crystal & case & functional & isotropic ¹³C hyperfine coupling constant [MHz] & axial component b of the carbon-13 hyperfine tensor (A∥ = a + 2b) [MHz] & N↑ − N↓ in the atom's Voronoi cell [electrons] \\
\hline
4H-silicon carbide & Cu dopant on a Si site (CuSi), 4H polytype, charge 0, spin 3/2, on the hexagonal site of Si, about C3v symmetry, nucleus: C with 3 Si at 1.86 Å and 1 Cu at 2.02 Å, 2.02 Å from the atom with the most spin & DD-PBE0 on HSE06 geometries & 19.6 & 10.8 & 0.379 \\